Computed values

Within DFT (r2SCAN), Mg2PdAu8 (No. 12) is found to have an electric field gradient Vzz at Mg of 0.08 ×10²¹ V/m², a Mg quadrupolar asymmetry parameter ηQ of 0.27, a Mg quadrupolar coupling constant CQ (absolute value) of 0.407 MHz, a highest nuclear quadrupole resonance frequency of magnesium of 0.120 MHz, an electric field gradient Vzz at Pd of -5.89 ×10²¹ V/m² and a Pd quadrupolar asymmetry parameter ηQ of 0.32.

ZrMnSi (No. 129) was studied in DFT (r2SCAN), where its formation energy equals -0.7 eV atom⁻¹.